First-principles data

Q: What does DFT-r2SCAN give for the (110) surface of Cs2ZnSnTe4 in No. 121?
A: The E_vac − E_VBM is 3.13 eV.

Task: estimate the DFT-r2SCAN result for Ca2AgGa in No. 38.
Answer: shear modulus 14 GPa and Young modulus 38 GPa

Q: What does RPBE give for the (10-12) surface of BaAuAs in No. 194?
A: The DFT (RPBE) adsorption energy for N* is 1.14 eV.

Task: estimate the DFT-r2SCAN result for Sr7PbRh8Te8O48 in No. 1.
Answer: calculated bandgap 0.48 eV

Task: estimate the r2SCAN+rVV10 result for the (100) surface of wurtzite-derived orthorhombic zinc tin nitride in No. 33.
Answer: E_surf 1.86 J/m2

Task: estimate the DFT-r2SCAN result for Nb4ON3 in No. 139.
Answer: ΔEf -1.21 eV atom⁻¹

Q: What does DFT-r2SCAN give for AgHgGaS3 in No. 8?
A: The r2SCAN electronic dielectric constant is 7.61.

Q: What does the study of a molecule's splitting in DFT (r2SCAN, on a path from the gas that only a learned potential relaxed) give for the (001) surface of ZrNbB2 in No. 38 (remark: on the Nb side of (001))?
A: The dissociative adsorption barrier of gas-phase H2 (r2SCAN) is 0 eV.

Q: What does DFT-r2SCAN give for the (110) surface of V2MoRe in No. 225?
A: The vacuum work function is 4.70 eV.

Q: What does r2SCAN+rVV10 give for La3AlO in Pm-3m?
A: The density is 6.04 g/cm^3, the energy relative to competing phases is -34 meV per atom, the E_coh is 5.34 eV atom⁻¹ and the density of states at the Fermi energy is 0.48 per eV per atom.

Task: estimate the DFT-r2SCAN result for Sc2H3As3O9 in No. 62.
Answer: r2SCAN electronic dielectric constant 3.31

Task: estimate the DFT-HSE06 result for Sm2(CN2)3 in No. 167 (remark: 4f levels left out).
Answer: calculated bandgap 4.99 eV

Task: estimate the DFT-r2SCAN result for the (210) surface of CaCu9Si2 in No. 141 (remark: on (210), next to Cu).
Answer: r2SCAN E_act for H2_ads dissociation 0.20 eV, dissociative adsorption barrier of gas-phase H2 (r2SCAN) 0.082 eV and ETS(H2 dissociation, r²SCAN) 0.08 eV

Q: What does DFT-r2SCAN give for the (11-1) surface of Ag2HgGeTe2S2 in No. 5?
A: The E_surf is 0.22 J/m2.

Q: What does r2SCAN+rVV10 give for K2CuSb in No. 63?
A: The bulk modulus B0 is 21 GPa.

Task: estimate the r2SCAN+rVV10 result for beta-NaFeO2-type lithium thiogallate.
Answer: density 2.95 g/cm^3, energy relative to competing phases -97 meV per atom and E_coh 3.89 eV atom⁻¹
Experimentally, LiGaS2 (Pna21) has a density of 2.94 g/cm³ (calculated X-ray density).

Task: estimate the r2SCAN+rVV10 result for a F interstitial defect in ordered InAs0.5P0.5 in No. 115 (remark: may include the filling of a band).
Answer: binding energy of a single interstitial F atom 2.46 eV

Q: What does r2SCAN+U give for CaTiMo(AsO4)3 in No. 161?
A: The atomic volume is 14.6 A^3/atom.

Q: What does DFT-r2SCAN give for TlAsO3 in R-3?
A: The total magnetic moment per atom is 0.00 μB per atom.

Q: What does r2SCAN+rVV10 give for Pd3S2 in No. 155?
A: The calculated bandgap is 0.00 eV.

Task: estimate the DFT-r2SCAN result for the (100) surface of orthorhombic Y2W3O12 in Pbcn.
Answer: E_vac − E_VBM 8.17 eV

Q: What does r2SCAN, against HSE06's band edges give for a Co interstitial defect in monoclinic hafnium oxide in No. 14?
A: The donor ionisation energy (EC − ED) is 1.50 eV, the acceptor CTL w.r.t. VBM is 4.57 eV and the deepest defect energy level (above the VBM or below the CBM, whichever is closer) is 2.72 eV.

Q: What does DFT-r2SCAN give for Mg31ZrC48 in No. 8?
A: The shear modulus is 69 GPa and the Young modulus is 173 GPa.

Q: What does DFT-r2SCAN give for Ti4In2CN in No. 164?
A: The ΔEf is -1.01 eV atom⁻¹.